First-principles data

When CuNi4La (P-6m2) is calculated with DFT-r2SCAN, the d_NN(Ni–Cu) is 2.44 Å, the NN Ni–Ni separation is 2.44 Å and the d_NN(La–Cu) is 2.89 Å.
We ran DFT-r2SCAN on Am3AcN4 (Cmmm) and found that its d_NN(Am–N) is 2.44 Å and its d_NN(Ac–N) is 2.69 Å.